Calculated properties

CaY2ScSe4 (P2/m) / r2SCAN / interband ε2 (3 eV): 1.0 / interband ε2 (5 eV): 6.9
Ta5Mo4Au (P4/mmm) / r2SCAN / interband ε2 (0.5 eV): 93 / interband ε2 (0.75 eV): 62 / interband ε2 (1 eV): 45 / interband ε2 (1.25 eV): 41 / interband ε2 (1.5 eV): 31 / interband ε2 (2 eV): 23
Zn<sub>2</sub>YSr (No. 123) / r2SCAN / interband ε2 (3 eV): 11 / interband ε2 (5 eV): 3.6
VB<sub>3</sub> (No. 166) / r2SCAN / interband ε2 (0.5 eV): 73 / interband ε2 (0.75 eV): 51 / interband ε2 (1 eV): 40 / interband ε2 (1.25 eV): 37 / interband ε2 (1.5 eV): 36 / interband ε2 (2 eV): 14